First-principles data

r2SCAN+U+rVV10 gives K2WCl6 in C2/m a Curie Weiss temperature of -12 K. When K2WCl6 (Fm-3m) is measured, the Curie-Weiss temperature is -180 K.
r2SCAN+U gives alpha-MnO(OH) a Curie Weiss temperature of -162 K.
r2SCAN+rVV10 gives K4MnAs2S8 in P2/c a Curie Weiss temperature of -19 K.
r2SCAN+rVV10 predicts that C16H12Br2CuN8 in P-1 has a Curie Weiss temperature of -2.0 K.
DFT-r2SCAN predicts that CaZrFe4Si4 in P4/mmm has a Curie Weiss temperature of 1490 K.
DFT-r2SCAN gives V2Mn in Cmcm a Curie Weiss temperature of -4730 K and a magnon bandwidth of 786 meV.
r2SCAN+U predicts that Rb2KMoF6 in Fm-3m has a Curie Weiss temperature of -1.0 K.
r2SCAN+U+rVV10 predicts that CsTlCoBr4 in P2_1/m has a Curie Weiss temperature of -9.7 K.
r2SCAN+U predicts that Ag2CrO2(PO4) in C2/m has a Curie Weiss temperature of 13 K.
DFT-r2SCAN gives Zn2InRuO6 in C2/c a Curie Weiss temperature of -277 K.
r2SCAN+U predicts that AuV2O6 in P-1 has a Curie Weiss temperature of -94 K.
r2SCAN+U+rVV10 gives CH2CoO3 in R-3 a Curie Weiss temperature of -54 K.
r2SCAN+U predicts that beta-Co2SiO4 has a Curie Weiss temperature of 3.4 K. Measurements on Co2SiO4 (orthorhombic, Pnma) find a Curie-Weiss temperature of -65 K.
DFT-r2SCAN predicts that Gd3OsO7 in Amm2 has a Curie Weiss temperature of -43 K.
r2SCAN+U+rVV10 gives RbKCoBr4 in P2_1/m a Curie Weiss temperature of -7.1 K.
DFT-r2SCAN gives Cr2OSe in P2_1/m a Curie Weiss temperature of -370 K.